Computed values

Ba₂O₆SSi₂Zn (P1), far pair; SG4 (remark: doubtful: it includes the strain energy of another functional's geometry); energy of the pair relative to the two isolated defects 0.499 eV
CuGa₂Mg₂Pt₁₁ (I4mm), middle pair; HSE06 (remark: doubtful: it includes the strain energy of another functional's geometry); energy of the pair relative to the two isolated defects -0.441 eV
Al11RhO18 (P1), middle pair; r2SCAN+rVV10 (remark: doubtful: the cells may differ in a second way, such as a distortion that only some of them made, so their differences needn't come from the stated change); energy of the pair relative to the two isolated defects 1.671 eV
CoPt3Ni2Al5Cd (P1), far pair; HISS (remark: not the ground state; doubtful: it includes the strain energy of another functional's geometry); energy of the pair relative to the two isolated defects 0.082 eV
Cd₅Hg₂InS₁₂Zn₄ (P3m1), far pair; SevenNet-l3i5+D3(BJ) (machine-learned potential) (remark: doubtful: the cells may differ in a second way, such as a distortion that only some of them made, so their differences needn't come from the stated change); energy of the pair relative to the two isolated defects 0.203 eV
Ge9S9AsSe8, sheet, close pair; HSE06 (remark: doubtful: it includes the strain energy of another functional's geometry); energy of the pair relative to the two isolated defects -2.428 eV
Ga8RhSe7 (P-3m1), far pair; WC (remark: doubtful: it includes the strain energy of another functional's geometry); energy of the pair relative to the two isolated defects -1.399 eV
Hf₂MnN₁₂Nb₂Ti₇ (Cm), close pair; PET-OMat-S (machine-learned potential); energy of the pair relative to the two isolated defects 0.077 eV
Cs₂Fe₂I₇Te (P1), middle pair; WC (remark: not the ground state; doubtful: it includes the strain energy of another functional's geometry); energy of the pair relative to the two isolated defects -0.655 eV
Cu₂K₄RaRb₅Sb₄ (Cm), middle pair; PBEsol (remark: doubtful); energy of the pair relative to the two isolated defects 0.101 eV
La4Pt2Pd6Al7Ni (C2), close pair; TM (remark: doubtful: it includes the strain energy of another functional's geometry); energy of the pair relative to the two isolated defects -0.041 eV
GaHg₅Mg₂Te₈ (P1), close pair; HSE06 (remark: doubtful: it includes the strain energy of another functional's geometry); energy of the pair relative to the two isolated defects 0.306 eV
AlAs₆Ga₅In₂Sb₂ (P3m1), far pair; HSE06 (remark: doubtful: it includes the strain energy of another functional's geometry); energy of the pair relative to the two isolated defects -0.192 eV
Cd₇Se₈Y (P4/mmm), far pair; PET-OMat-S (machine-learned potential); energy of the pair relative to the two isolated defects 0.443 eV
As₉Ga₃La₆Pt₂Rh₁₀ (C2), middle pair; PBEsol (remark: doubtful: the cells may differ in a second way, such as a distortion that only some of them made, so their differences needn't come from the stated change); energy of the pair relative to the two isolated defects -0.094 eV
N₈ReSi₅ (P1), close pair; HSE06 (remark: doubtful: the reference from which the result counts may be unsound); energy of the pair relative to the two isolated defects -1.259 eV